Crystal & Symmetry & Functional & Result \\
\hline
Y7Co2Se2 & Imm2 & r2SCAN & product of resistivity and electron mean free path along the least favourable axis 212 ×10⁻¹⁶ Ω m² \\
Y5Ir4Ge10 & P4/mbm & r2SCAN & G 59.8 GPa; Young's modulus 155 GPa; lateral contraction ratio ν 0.30; density 8.86 g/cm3; bulk modulus B 126 GPa; A^U 0.29 \\